First-principles data

GGA-PBEsol predicts that the (0 0 1) surface of orthorhombic ordered Ge0.25Si0.75O2 (No. 71) (9.1 Å thick) has an electron affinity χ of 5.3 eV.